Simulation summary

compound	case	theory	remark	height h above the top non-H atom of the adsorbate-free slab [Å]
clean m-HfO2(001)	Cl atom (bonded to Al, and to 2 Hf of the surface; Cl-Al 2.39 Å, Cl-surface Hf 2.53 to 2.80 Å) of intact adsorbed AlCl3, coverage 0.95 per nm²	r²SCAN+rVV10	the surface is metastable, as it has a lower form; at best metastable, as a reacted form is lower	1.0
bare, unpassivated (10-10) GaN	C atom (in C5HF6O2; bonded to 3 F and C; C-F 1.31 to 1.47 Å, C-C 1.50 Å) of reacted hexafluoroacetylacetone (enol) (split into C5HF6O2 (on Ga and N) and H (on N)), coverage 1.01 per nm²	r²SCAN+rVV10	other products may be lower	3.0